Relaxed structures from a DFT study of these cases:
- an N dangling bond (backed by three Ga) with Se in place of the N near the interface of Si3N4 on the polar faces of GaN
- an N dangling bond (backed by three Ga) near the interface of Si3N4 on the polar faces of GaN

They can include metastable forms and reference structures, such as a clean host or a free molecule. Learned potentials proposed many of the starting structures, and made any amorphous part.

A periodic cell (Ga75H20N145SeSi50, charge +3, net moment 1 μB), relaxed in r2SCAN:
291
Lattice="11.4786 0 0 -0.4415 11.4701 0 -0.2932 -0.2245 23.9293" pbc="T T T"
H 7.187 10.297 0.023
Se 2.167 8.816 0.121
N 10.14 1.234 0.449
N -0.031 6.569 0.562
N 9.156 4.378 0.691
N 1.656 0.478 0.839
N 6.982 1.968 0.778
N 3.838 2.69 0.828
N 0.744 3.561 0.841
N 6.121 4.968 0.763
N 10.462 9.637 0.799
N 4.325 11.118 0.769
N 8.299 7.331 0.936
N 5.314 8.053 0.895
N 7.383 10.401 1.008
N 3.053 5.704 1.062
Ga 8.715 2.485 1.268
Ga 9.181 10.984 1.33
Ga 0.357 1.686 1.385
Ga 5.686 3.156 1.421
Ga 10.899 4.83 1.446
Ga 4.834 6.268 1.447
Ga 1.667 6.954 1.434
Ga 10.106 7.836 1.377
Ga 0.722 10.264 1.396
Ga 6.526 0.291 1.461
Ga 3.361 0.875 1.457
Ga 2.542 3.928 1.515
Ga 7.839 5.542 1.479
Ga 4.026 9.365 1.491
Ga 7.033 8.612 1.58
N 0.334 1.736 3.35
N 8.777 2.493 3.275
N 10.091 7.834 3.324
N 0.792 10.116 3.345
N 9.198 10.932 3.302
N 6.518 0.191 3.406
N 3.456 0.936 3.401
N 5.637 3.248 3.371
N 2.553 3.988 3.423
N 10.946 4.816 3.354
N 7.855 5.537 3.39
N 4.787 6.299 3.382
N 1.677 7.061 3.358
N 3.899 9.353 3.39
N 6.991 8.601 3.473
Ga 1.666 0.446 4
Ga 10.069 1.226 4.01
Ga 6.999 1.985 3.981
Ga 0.771 3.494 4.031
Ga 9.186 4.25 4.005
Ga 6.092 5.007 4.038
Ga 3.012 5.785 4.03
Ga -0.089 6.583 4.042
Ga 8.334 7.321 4.039
Ga 2.108 8.863 4.005
Ga 10.506 9.639 3.989
Ga 7.438 10.422 4.025
Ga 3.898 2.709 4.051
Ga 5.219 8.077 4.068
Ga 4.331 11.155 4.064
N 6.992 1.977 5.94
N 9.2 4.263 5.945
N 2.116 8.861 5.949
N 10.515 9.637 5.937
N 1.674 0.444 5.961
N 10.078 1.213 5.964
N 3.888 2.73 5.988
N 0.797 3.499 5.969
N 6.097 5.022 5.968
N 3.008 5.79 5.963
N -0.078 6.57 5.972
N 8.33 7.331 5.968
N 5.211 8.08 5.989
N 7.439 10.403 5.966
N 4.328 11.145 5.998
Ga 6.545 0.196 6.608
Ga 3.431 0.948 6.63
Ga 0.364 1.714 6.635
Ga 8.749 2.479 6.6
Ga 5.661 3.231 6.607
Ga 2.562 4.006 6.621
Ga 10.963 4.776 6.607
Ga 7.871 5.541 6.577
Ga 4.773 6.289 6.617
Ga 1.698 7.079 6.604
Ga 10.088 7.869 6.611
Ga 6.991 8.614 6.585
Ga 3.878 9.358 6.613
Ga 0.796 10.138 6.622
Ga 9.202 10.9 6.619
N 8.749 2.485 8.547
N 7.867 5.553 8.509
N 1.708 7.076 8.541
N 6.984 8.614 8.523
N 3.88 9.343 8.549
N 6.535 0.182 8.564
N 3.434 0.953 8.581
N 0.379 1.714 8.603
N 5.656 3.226 8.554
N 2.567 4.005 8.573
N 10.981 4.779 8.553
N 4.776 6.276 8.558
N 10.098 7.892 8.554
N 0.809 10.136 8.591
N 9.205 10.898 8.573
Ga 9.192 4.288 9.133
Ga -0.066 6.59 9.141
Ga 8.323 7.343 9.123
Ga 5.224 8.073 9.143
Ga 10.076 1.215 9.2
Ga 6.985 1.964 9.19
Ga 3.889 2.732 9.215
Ga 0.817 3.499 9.243
Ga 6.119 5.006 9.163
Ga 3.002 5.788 9.202
Ga 2.124 8.848 9.222
Ga 7.435 10.384 9.185
Ga 4.308 11.127 9.174
Ga 1.696 0.429 9.287
Ga 10.536 9.668 9.28
N 8.336 7.366 11.039
N 10.059 1.233 11.14
N 9.188 4.329 11.056
N 6.134 4.975 11.118
N -0.066 6.624 11.061
N 5.239 8.034 11.082
N 4.27 11.079 11.111
N 6.988 1.947 11.16
N 3.894 2.737 11.182
N 0.82 3.515 11.248
N 3 5.784 11.163
N 2.139 8.817 11.18
N 7.426 10.381 11.152
N 1.711 0.417 11.276
N 10.548 9.731 11.312
Ga 10.948 4.858 11.647
Ga 6.474 0.138 11.701
Ga 8.769 2.552 11.697
Ga 7.868 5.614 11.712
Ga 4.796 6.244 11.698
Ga 10.083 7.89 11.723
Ga 6.994 8.579 11.698
Ga 3.925 9.271 11.743
Ga 5.671 3.206 11.758
Ga 1.665 7.042 11.807
Ga 3.487 0.938 11.863
Ga 0.34 1.697 11.859
Ga 2.6 4.022 11.87
Ga 9.124 10.987 11.857
Ga 0.915 10.089 11.993
H 3.793 1.118 13.448
H 0.199 1.54 13.402
N 6.108 -0.034 13.535
N 8.932 2.942 13.553
N 10.774 5.192 13.582
N 8.061 5.769 13.638
N 4.989 6.097 13.611
N 9.994 7.811 13.625
N 6.979 8.276 13.596
N 1.415 7.078 13.747
N 4.054 8.668 13.745
N 2.992 4.242 13.834
N 9.034 -0.021 13.925
N 5.593 3.123 13.882
H -0.037 4.524 13.991
N 1.549 9.778 13.951
H 6.578 3.352 14.071
Si 9.131 4.562 14.079
Si 8.398 7.41 14.145
H 4.255 9.611 14.116
Si 5.492 7.616 14.197
Si -0.229 6.821 14.252
H 0.444 2.675 14.447
Si 4.638 4.637 14.387
Si 5.618 1.301 14.547
Si 2.385 8.317 14.477
H 9.332 10.95 14.469
Si 6.97 11.148 14.599
Si 8.836 1.694 14.7
N 0.537 3.41 15.158
Si 0.889 10.586 15.232
N 7.258 1.348 15.268
Si 2.134 3.936 15.316
N 1.523 0.8 15.479
N 10.668 10.64 15.675
N 3.333 2.778 15.846
N 9.184 4.325 15.752
N 4.656 0.479 15.886
N 10.091 1.831 15.91
N 5.7 7.634 15.91
N 8.474 7.849 15.859
N 6.589 10.162 15.917
N -0.391 6.78 16.007
N 4.744 4.833 16.106
Si 3.023 1.17 16.24
Si 10.588 3.457 16.177
N 2.81 8.034 16.171
Si -0.104 0.802 16.267
H 9.024 5.127 16.346
N 1.963 5.275 16.403
Si 7.044 8.582 16.433
Si 9.813 7.584 16.892
Si 4.385 7.934 16.899
N 1.294 10.035 16.878
Si 5.284 10.872 16.901
H 6.436 2.061 17.039
Si 4.566 3.35 16.991
Si 0.488 5.745 17.132
Si 3.465 5.405 17.207
Si -0.354 10.199 17.289
N 4.255 9.588 17.515
N 11.071 4.209 17.614
Si 2.522 9.18 17.57
N 5.714 2.358 17.704
N 2.595 1.371 17.892
H 6.821 6.052 17.854
N 10.324 8.909 17.949
N -0.129 0.315 18.002
N 9.419 6.453 18.115
N 4.068 6.705 18.109
N 7.108 8.773 18.146
N 6.88 0.128 18.152
N 3.502 4 18.186
H 1.975 0.657 18.251
H 8.778 2.125 18.599
N 0.613 6.726 18.564
Si 7.948 5.981 18.794
Si 2.676 2.726 18.931
Si 7.391 10.371 18.863
Si 5.941 1.275 19.136
N 9.649 2.198 19.122
Si 10.077 3.87 19.06
N 2.104 8.853 19.304
Si 10.381 0.687 19.421
N 8.375 4.427 19.351
Si 10.604 6.473 19.374
N 8.999 10.669 19.502
Si 10.133 9.324 19.628
Si 6.529 8.152 19.704
Si 4.309 6.292 19.829
N 5.005 -0.049 19.922
Si 1.626 7.265 19.855
N 1.308 3.033 19.964
N 3.818 2.302 20.11
N 10.948 4.959 20.096
N 5.447 4.912 20.166
N 7.568 6.909 20.238
N 2.578 5.888 20.294
N 9.926 7.753 20.341
N 4.933 7.925 20.267
N 6.668 9.772 20.31
N 6.404 2.473 20.36
Si 7.13 4.019 20.437
N 2.143 0.329 20.471
Si 1.741 10.079 20.547
Si 1.149 4.65 20.63
N -0.014 9.867 20.617
Si 4.899 3.37 20.747
Si 3.787 0.73 20.772
Si 4.812 9.764 20.776
Si 1.136 1.597 21.049
N 10.999 0.93 21.137
H -0.376 10.674 21.147
N 0.532 7.322 21.436
Si 8.685 7.363 21.528
H 0.206 8.287 21.539
N 3.174 9.92 21.6
Si 7.274 10.108 21.919
N 8.371 0.291 22.144
N 7.357 4.289 22.174
N 8.224 8.757 22.332
N 4.501 3.648 22.407
N 0.796 4.844 22.353
N 9.517 6.004 22.374
N 5.544 10.149 22.392
H 7.572 0.826 22.509
N 4.081 0.939 22.451
Si 9.809 1.252 22.508
N 1.677 2.305 22.532
N 10.129 3.035 22.522
H 5.497 6.115 22.571
Si -0.223 6.199 22.67
Si 8.95 4.364 22.854
Si 5.787 4.712 22.941
Si 4.07 10.837 22.943
Si 3.429 2.394 23.033
Si 0.379 3.343 23.048
H 10.107 9.395 23.707
H 5.057 7.89 23.805
H 7.941 7.256 23.857

A periodic cell (Ga75H20N145SeSi50, charge +3, net moment 1 μB), relaxed in r2SCAN:
291
Lattice="11.4786 0 0 -0.4415 11.4701 0 -0.2932 -0.2245 23.9293" pbc="T T T"
H 7.195 10.296 0.024
Se 2.158 8.863 0.122
N 10.149 1.236 0.447
N -0.017 6.588 0.552
N 9.156 4.394 0.692
N 6.986 1.977 0.778
N 3.845 2.704 0.834
N 0.744 3.586 0.845
N 6.122 4.981 0.763
N 10.46 9.652 0.796
N 4.332 11.127 0.772
N 3.068 5.715 0.863
N 8.306 7.344 0.934
N 5.311 8.055 0.902
N 7.388 10.403 1.01
N 1.656 0.516 1.052
Ga 8.709 2.511 1.27
Ga 9.177 10.992 1.336
Ga 0.289 1.788 1.417
Ga 5.699 3.183 1.42
Ga 10.904 4.866 1.441
Ga 4.746 6.253 1.431
Ga 1.746 6.89 1.389
Ga 10.116 7.834 1.371
Ga 0.717 10.192 1.423
Ga 6.545 0.299 1.464
Ga 3.466 0.927 1.495
Ga 2.586 4.047 1.494
Ga 7.827 5.559 1.476
Ga 4.035 9.363 1.495
Ga 7.023 8.608 1.581
N 8.785 2.504 3.275
N 1.68 7.079 3.34
N 10.099 7.848 3.319
N 0.799 10.14 3.349
N 9.202 10.943 3.304
N 6.523 0.202 3.406
N 3.461 0.945 3.414
N 0.341 1.742 3.355
N 5.644 3.258 3.372
N 2.559 3.991 3.423
N 10.953 4.828 3.351
N 7.864 5.548 3.388
N 4.803 6.312 3.389
N 3.906 9.364 3.393
N 6.998 8.613 3.475
Ga 1.673 0.46 4.027
Ga 10.063 1.234 4.018
Ga 7.001 1.999 3.983
Ga 0.793 3.521 4.029
Ga 9.194 4.266 4.003
Ga 6.093 5.028 4.036
Ga 3.022 5.799 4.002
Ga -0.068 6.599 4.032
Ga 8.341 7.33 4.036
Ga 2.12 8.855 4.001
Ga 10.501 9.646 3.992
Ga 7.44 10.427 4.027
Ga 3.899 2.741 4.054
Ga 5.227 8.073 4.068
Ga 4.344 11.153 4.073
N 6.999 1.985 5.942
N 9.205 4.272 5.944
N 2.119 8.873 5.946
N 10.522 9.647 5.936
N 1.679 0.455 5.97
N 10.085 1.222 5.965
N 3.894 2.738 5.991
N 0.799 3.506 5.968
N 6.104 5.029 5.97
N 3.012 5.8 5.954
N -0.074 6.58 5.967
N 8.335 7.341 5.966
N 5.216 8.092 5.992
N 7.445 10.412 5.967
N 4.333 11.156 6.002
Ga 6.552 0.206 6.611
Ga 3.44 0.961 6.637
Ga 0.368 1.729 6.642
Ga 8.754 2.491 6.601
Ga 5.668 3.242 6.607
Ga 2.568 4.02 6.615
Ga 10.968 4.787 6.604
Ga 7.874 5.55 6.576
Ga 4.775 6.297 6.609
Ga 1.704 7.084 6.596
Ga 10.094 7.875 6.609
Ga 6.995 8.621 6.585
Ga 3.883 9.365 6.614
Ga 0.802 10.143 6.627
Ga 9.207 10.909 6.621
N 8.753 2.492 8.547
N 7.872 5.561 8.508
N 1.712 7.084 8.537
N 6.988 8.622 8.523
N 3.883 9.351 8.549
N 6.539 0.189 8.566
N 3.438 0.961 8.585
N 0.383 1.722 8.606
N 5.66 3.233 8.555
N 2.57 4.013 8.57
N 10.985 4.787 8.55
N 4.779 6.284 8.555
N 10.103 7.901 8.552
N 0.813 10.144 8.592
N 9.209 10.906 8.573
Ga 9.196 4.296 9.132
Ga -0.061 6.598 9.138
Ga 8.327 7.351 9.122
Ga 5.228 8.079 9.14
Ga 10.079 1.222 9.201
Ga 6.989 1.972 9.191
Ga 3.893 2.742 9.215
Ga 0.822 3.509 9.241
Ga 6.122 5.015 9.159
Ga 3.006 5.796 9.198
Ga 2.128 8.854 9.221
Ga 7.439 10.391 9.186
Ga 4.312 11.134 9.175
Ga 1.7 0.437 9.29
Ga 10.54 9.675 9.281
N 8.339 7.372 11.037
N 10.062 1.238 11.14
N 9.191 4.334 11.055
N 6.136 4.982 11.116
N -0.064 6.63 11.059
N 5.241 8.04 11.08
N 4.273 11.085 11.112
N 6.99 1.952 11.16
N 3.896 2.744 11.181
N 0.822 3.522 11.247
N 3.002 5.79 11.161
N 2.142 8.823 11.179
N 7.429 10.387 11.152
N 1.715 0.424 11.278
N 10.551 9.737 11.312
Ga 10.95 4.864 11.644
Ga 6.476 0.143 11.701
Ga 8.771 2.558 11.695
Ga 7.87 5.62 11.709
Ga 4.798 6.249 11.696
Ga 10.085 7.896 11.721
Ga 6.996 8.585 11.697
Ga 3.927 9.276 11.742
Ga 5.673 3.213 11.758
Ga 1.667 7.047 11.805
Ga 3.491 0.945 11.862
Ga 0.343 1.704 11.858
Ga 2.603 4.029 11.869
Ga 9.126 10.992 11.857
Ga 0.918 10.094 11.993
H 3.802 1.127 13.449
H 0.201 1.545 13.401
N 6.107 -0.034 13.534
N 8.932 2.945 13.551
N 10.774 5.196 13.579
N 8.061 5.773 13.635
N 4.989 6.099 13.61
N 9.994 7.815 13.623
N 6.978 8.279 13.594
N 1.415 7.081 13.745
N 4.054 8.67 13.743
N 2.993 4.245 13.833
N 9.032 -0.018 13.923
N 5.593 3.127 13.881
N 1.551 9.78 13.95
H -0.037 4.528 13.988
H 6.578 3.354 14.072
Si 9.131 4.566 14.076
Si 8.398 7.414 14.142
H 4.255 9.613 14.115
Si -0.229 6.824 14.25
Si 5.491 7.619 14.195
H 0.444 2.678 14.44
Si 4.638 4.64 14.387
Si 5.614 1.302 14.544
Si 2.385 8.319 14.475
H 9.33 10.953 14.468
Si 6.969 11.151 14.598
Si 8.833 1.697 14.697
N 0.536 3.412 15.153
Si 0.888 10.587 15.23
N 7.255 1.351 15.266
Si 2.133 3.937 15.313
N 1.521 0.8 15.478
N 9.184 4.327 15.749
N 10.666 10.641 15.671
N 3.332 2.778 15.845
N 4.653 0.479 15.885
N 10.09 1.832 15.906
N 5.698 7.636 15.908
N 8.473 7.852 15.856
N 6.587 10.164 15.916
N -0.393 6.781 16.004
N 4.741 4.834 16.107
Si 3.02 1.171 16.24
Si 10.588 3.457 16.171
N 2.809 8.034 16.169
Si -0.106 0.803 16.262
H 9.027 5.128 16.345
N 1.961 5.276 16.401
Si 7.043 8.584 16.431
Si 9.81 7.584 16.888
Si 4.383 7.933 16.898
N 1.291 10.034 16.876
Si 5.28 10.873 16.899
H 6.432 2.061 17.038
Si 4.563 3.351 16.99
Si 0.486 5.746 17.128
Si 3.462 5.404 17.208
Si -0.357 10.199 17.284
N 4.253 9.588 17.514
N 11.07 4.206 17.608
Si 2.52 9.178 17.567
N 5.71 2.358 17.703
N 2.59 1.371 17.892
H 6.814 6.057 17.854
N 10.319 8.91 17.944
N -0.132 0.315 17.998
N 9.414 6.453 18.11
N 4.066 6.705 18.108
N 7.106 8.774 18.144
N 6.875 0.128 18.152
H 1.967 0.656 18.248
N 3.496 3.997 18.186
H 8.768 2.124 18.604
N 0.608 6.729 18.558
Si 7.944 5.982 18.791
Si 2.677 2.722 18.935
Si 7.387 10.371 18.861
Si 5.937 1.277 19.137
N 9.644 2.197 19.118
Si 10.069 3.871 19.051
N 8.368 4.427 19.345
N 2.103 8.85 19.3
Si 10.375 0.687 19.413
Si 10.6 6.471 19.369
N 8.995 10.669 19.499
Si 10.128 9.322 19.622
Si 6.527 8.151 19.701
Si 4.304 6.288 19.829
N 5.005 -0.049 19.927
Si 1.622 7.261 19.853
N 1.316 3.027 19.982
N 3.823 2.295 20.109
N 10.942 4.956 20.083
N 5.443 4.909 20.16
N 7.568 6.911 20.236
N 2.572 5.882 20.284
N 9.921 7.752 20.335
N 4.931 7.925 20.265
N 6.666 9.771 20.31
N 6.408 2.472 20.358
Si 7.127 4.023 20.438
N 2.138 0.325 20.474
Si 1.74 10.073 20.54
Si 1.14 4.649 20.626
N -0.016 9.865 20.61
Si 4.902 3.366 20.746
Si 3.782 0.724 20.776
Si 4.811 9.762 20.774
N 10.991 0.926 21.135
Si 1.128 1.59 21.052
H -0.382 10.673 21.134
N 0.536 7.317 21.431
Si 8.686 7.362 21.527
H 0.203 8.279 21.534
N 3.175 9.922 21.595
Si 7.275 10.107 21.918
N 8.367 0.292 22.15
N 7.349 4.299 22.173
N 0.775 4.827 22.334
N 8.23 8.761 22.33
N 4.506 3.639 22.401
N 9.518 6.007 22.37
N 5.545 10.149 22.393
H 7.566 0.827 22.51
N 4.06 0.934 22.461
Si 9.799 1.262 22.496
N 10.114 3.034 22.522
N 1.651 2.256 22.571
H 5.485 6.121 22.56
Si -0.216 6.195 22.669
Si 8.941 4.373 22.854
Si 5.773 4.724 22.947
Si 4.074 10.836 22.941
Si 3.436 2.406 23.043
Si 0.367 3.346 23.053
H 10.105 9.401 23.704
H 5.046 7.884 23.812
H 7.943 7.27 23.856

A periodic cell (Ga75H20N145SeSi50, charge +4), relaxed in r2SCAN:
291
Lattice="11.4786 0 0 -0.4415 11.4701 0 -0.2932 -0.2245 23.9293" pbc="T T T"
H 7.143 10.245 0.005
N 10.126 1.201 0.446
N 9.137 4.324 0.715
N 4.238 11.031 0.722
N 6.95 1.926 0.782
N 3.834 2.653 0.835
N 6.109 4.933 0.783
N -0.09 6.443 0.81
N 10.407 9.574 0.822
N 1.626 0.429 0.888
N 0.737 3.523 0.858
N 3.033 5.669 0.943
N 8.283 7.279 0.943
N 5.267 7.998 0.879
N 7.345 10.35 0.992
Ga 8.693 2.444 1.265
Ga 9.151 10.946 1.322
Ga 0.327 1.675 1.384
Ga 5.666 3.129 1.436
Ga 4.74 6.191 1.446
Ga 0.662 10.195 1.375
Ga 6.517 0.254 1.456
Ga 3.344 0.86 1.456
Ga 2.553 3.959 1.511
Ga 10.868 4.723 1.543
Ga 7.821 5.493 1.503
Ga 1.694 6.825 1.491
Ga 10.077 7.781 1.464
Ga 7.026 8.551 1.569
Ga 4.196 9.371 1.575
N 0.317 1.695 3.348
N 8.751 2.456 3.276
N 0.774 10.077 3.326
N 9.171 10.9 3.297
N 6.487 0.151 3.393
N 3.435 0.901 3.394
N 5.621 3.213 3.381
N 2.535 3.948 3.438
N 10.924 4.751 3.432
N 7.842 5.501 3.411
N 4.779 6.266 3.395
N 1.662 7.035 3.397
N 10.06 7.802 3.385
N 3.878 9.317 3.401
N 6.965 8.566 3.463
Ga 1.644 0.41 3.997
Ga 10.046 1.193 4.009
Ga 6.978 1.951 3.985
Ga 9.159 4.207 4.04
Ga 6.074 4.977 4.048
Ga 3.005 5.745 4.034
Ga 2.073 8.824 4.019
Ga 10.479 9.613 3.998
Ga 7.416 10.385 4.022
Ga 3.875 2.685 4.053
Ga 0.77 3.449 4.056
Ga -0.106 6.54 4.066
Ga 8.305 7.285 4.064
Ga 5.211 8.017 4.088
Ga 4.307 11.14 4.082
N 6.976 1.951 5.94
N 10.501 9.621 5.941
N 1.658 0.421 5.955
N 10.062 1.193 5.961
N 3.874 2.705 5.99
N 0.785 3.469 5.99
N 9.176 4.237 5.971
N 6.081 4.998 5.977
N 2.994 5.766 5.971
N -0.096 6.546 5.992
N 8.305 7.311 5.985
N 5.193 8.061 5.998
N 2.1 8.845 5.954
N 7.42 10.382 5.96
N 4.311 11.126 6.002
Ga 6.531 0.176 6.612
Ga 3.412 0.931 6.633
Ga 0.348 1.69 6.641
Ga 8.731 2.455 6.608
Ga 5.646 3.209 6.609
Ga 2.551 3.985 6.628
Ga 10.948 4.75 6.615
Ga 7.849 5.52 6.591
Ga 4.756 6.265 6.623
Ga 1.684 7.055 6.604
Ga 10.07 7.85 6.612
Ga 6.972 8.598 6.593
Ga 3.861 9.338 6.618
Ga 0.78 10.121 6.627
Ga 9.184 10.883 6.616
N 7.851 5.546 8.518
N 1.696 7.069 8.537
N 6.969 8.61 8.525
N 3.869 9.337 8.549
N 6.522 0.174 8.566
N 3.421 0.947 8.581
N 0.366 1.703 8.605
N 8.734 2.474 8.551
N 5.643 3.217 8.555
N 2.557 3.996 8.578
N 10.969 4.767 8.559
N 4.765 6.269 8.56
N 10.082 7.886 8.553
N 0.796 10.132 8.59
N 9.188 10.892 8.568
Ga 9.178 4.28 9.13
Ga -0.079 6.584 9.13
Ga 8.306 7.338 9.119
Ga 5.212 8.065 9.14
Ga 10.063 1.207 9.197
Ga 6.971 1.959 9.191
Ga 3.878 2.728 9.218
Ga 0.808 3.49 9.244
Ga 6.103 4.998 9.164
Ga 2.99 5.783 9.198
Ga 2.111 8.841 9.211
Ga 7.422 10.378 9.184
Ga 4.295 11.122 9.169
Ga 1.685 0.427 9.285
Ga 10.52 9.664 9.268
N -0.08 6.63 11.049
N 8.318 7.373 11.034
N 10.048 1.239 11.134
N 9.175 4.334 11.053
N 6.121 4.98 11.119
N 5.23 8.038 11.078
N 4.26 11.087 11.11
N 6.976 1.952 11.161
N 3.886 2.744 11.181
N 0.812 3.518 11.247
N 2.992 5.794 11.151
N 2.129 8.827 11.163
N 7.416 10.383 11.15
N 1.709 0.432 11.274
N 10.536 9.74 11.295
Ga 10.939 4.861 11.628
Ga 6.467 0.144 11.684
Ga 8.758 2.558 11.689
Ga 7.854 5.62 11.696
Ga 4.784 6.25 11.694
Ga 10.068 7.899 11.694
Ga 6.98 8.585 11.698
Ga 3.914 9.275 11.72
Ga 5.661 3.215 11.764
Ga 1.655 7.05 11.781
Ga 9.114 10.995 11.846
Ga 3.485 0.954 11.851
Ga 0.329 1.705 11.852
Ga 2.592 4.038 11.883
Ga 0.901 10.103 11.96
H 0.172 1.513 13.393
N 6.102 -0.023 13.522
H 3.87 1.157 13.458
N 8.921 2.961 13.544
N 10.762 5.212 13.556
N 8.055 5.793 13.625
N 5.002 6.109 13.609
N 9.968 7.828 13.597
N 6.961 8.298 13.607
N 1.389 7.142 13.713
N 4.046 8.691 13.727
N 2.98 4.266 13.794
N 9.024 -0.001 13.905
N 5.583 3.148 13.885
N 1.532 9.845 13.901
H -0.048 4.548 13.975
H 6.566 3.373 14.085
Si 9.127 4.58 14.067
Si 8.382 7.434 14.143
H 4.257 9.635 14.09
Si -0.244 6.843 14.211
Si 5.478 7.629 14.198
H 0.396 2.683 14.41
Si 4.595 4.648 14.37
Si 2.358 8.381 14.422
Si 5.562 1.318 14.516
H 9.324 10.976 14.456
Si 6.968 11.157 14.577
Si 8.818 1.709 14.682
N 0.512 3.417 15.118
N 7.231 1.353 15.238
Si 2.133 3.911 15.238
Si 0.858 10.671 15.166
N 1.502 0.877 15.454
N 10.648 10.681 15.649
N 9.172 4.348 15.741
N 4.656 0.503 15.89
N 10.054 1.846 15.909
N 3.352 2.797 15.854
N -0.414 6.777 15.946
N 5.682 7.636 15.935
N 8.474 7.853 15.859
N 6.613 10.171 15.899
N 4.72 4.881 16.116
N 2.785 8.148 16.119
Si 3.01 1.206 16.248
Si 10.569 3.464 16.157
Si -0.126 0.839 16.262
H 9.015 5.15 16.335
N 1.947 5.269 16.309
Si 7.05 8.591 16.439
Si 4.336 8.006 16.844
N 1.298 10.162 16.794
Si 9.835 7.598 16.878
Si 5.347 10.931 16.877
H 6.443 2.112 17.023
Si 4.56 3.378 16.998
Si 0.465 5.711 17.026
Si 3.402 5.392 17.161
Si -0.349 10.229 17.26
Si 2.569 9.384 17.447
N 4.301 9.655 17.45
N 11.085 4.2 17.587
N 5.719 2.381 17.699
N 2.549 1.424 17.897
H 6.916 6.071 17.888
N 10.398 8.907 17.938
N -0.124 0.336 17.987
N 6.942 0.152 18.143
N 9.51 6.47 18.116
N 3.754 6.795 18.143
N 7.143 8.786 18.142
H 1.86 0.754 18.222
N 3.497 4.046 18.196
N 0.729 6.71 18.407
H 8.861 2.17 18.616
Si 8.051 6.012 18.832
Si 7.452 10.378 18.861
Si 2.677 2.776 18.957
Si 5.986 1.294 19.121
Si 10.152 3.905 19.082
Si 2.185 7.213 19.092
N 2.201 8.944 19.116
N 9.719 2.223 19.163
Si 10.742 6.556 19.339
Si 10.415 0.684 19.438
N 8.446 4.445 19.381
N 9.065 10.643 19.51
Si 6.61 8.14 19.709
Si 10.229 9.278 19.661
N 5.051 -0.034 19.902
N 1.359 3.113 20.037
Si 4.374 6.268 19.982
N 3.876 2.31 20.069
N -0.439 5.045 20.065
N 5.476 4.912 20.177
N 4.995 7.905 20.23
N 6.458 2.485 20.347
N 2.579 6.02 20.313
N 7.645 6.919 20.257
N 6.703 9.777 20.299
N 10.155 7.734 20.413
N 2.184 0.348 20.45
Si 7.2 4.022 20.457
Si 1.806 10.067 20.454
N 0.098 9.854 20.597
Si 3.821 0.744 20.743
Si 4.95 3.355 20.75
Si 1.171 4.776 20.699
Si 4.873 9.783 20.744
N 11.045 0.924 21.149
Si 1.171 1.619 21.061
H -0.243 10.664 21.134
Si 8.822 7.391 21.495
N 3.219 9.89 21.525
H 0.21 8.427 21.916
Si 7.333 10.113 21.905
N 8.392 0.309 22.11
N 7.372 4.275 22.194
N 8.316 8.79 22.292
N 4.084 0.918 22.439
H 7.579 0.855 22.419
N 4.533 3.618 22.402
N 0.755 4.937 22.414
N 5.574 10.144 22.376
Si 9.833 1.254 22.5
N 10.148 3.037 22.525
N 9.524 6.007 22.457
N 1.694 2.328 22.555
H 5.508 6.09 22.59
N 0.381 7.786 22.694
Si 8.961 4.356 22.882
Si 4.068 10.798 22.888
Si 3.445 2.383 23.041
Si 5.799 4.688 22.968
Si -0.298 6.233 22.98
Si 0.389 3.383 23.062
H 10.027 9.274 23.731
H 5.002 7.848 23.79
Se 1.68 8.469 23.834
H 7.977 7.17 23.859
